Simulation summary

formula & space group & case & functional & result \\
\hline
C$_8$H$_{18}$N$_4$O$_3$ & C2/c & - & r²SCAN+rVV10 & N 2p electron count per atom (filled states) 3.5; VBM-referenced center of mass of the occupied N 2p partial DOS -4.61 eV \\
Ag2AuZn7 & Cm & - & r²SCAN & mean net atomic charge of Ag from Bader analysis -0.31 e; mean net atomic charge of Au from Bader analysis -0.86 e; mean net atomic charge of Zn from Bader analysis 0.21 e \\
C7H18N2O6 & P21 & - & r²SCAN+rVV10 shifted to the HSE06 gap & optical absorption edge at 1 μm⁻¹ (direct transitions only) 5.49 eV; calculated absorption threshold measured from the band-gap energy 0.06 eV; optical absorption edge at 10 μm⁻¹ (direct transitions only) 6.59 eV; absorption coefficient at 589 nm from direct transitions 0.00 per μm; η$_{max}$ of an ideal 0.5 μm thick solar cell (direct transitions only) 0.0 % \\
KPSeS2 & Immm & - & HSE06 & calculated E$_g$^dir 2.24 eV; calculated energy gap including spin-orbit interaction 2.19 eV \\
Tl3Sr2US6 & C2/m & - & r²SCAN+rVV10 & B/G ratio 1.89; compressional wave velocity 3.40 km/s; shear wave velocity 1.89 km/s; average sound velocity 2.11 km/s; T$_{Debye}$ 207 K; minimum lattice thermal conductivity 0.44 W/mK \\
Y$_2$CoIr & Fm-3m & 193Ir Mössbauer spectrum & r²SCAN & Ir Mössbauer isomer shift with respect to iridium metal 1.96 mm/s \\
Hf$_2$IrB$_2$ & P4/mbm & - & r²SCAN & unsigned quadrupole coupling constant (QCC) of B 0.394 MHz; max. NQR freq. (B) 0.215 MHz \\
Sr$_2$Ni$_4$SnGe$_3$ & P-4m2 & 119Sn Mössbauer spectrum & r²SCAN & chemical isomer shift of tin relative to SnO$_2$ or CaSnO$_3$ 1.79 mm/s; quadrupole splitting ΔE$_Q$ of Sn 1.47 mm/s; principal component of the electric field gradient at the tin site -17.8 ×10²¹ V/m²; Sn-site field-gradient asymmetry parameter 0.00 \\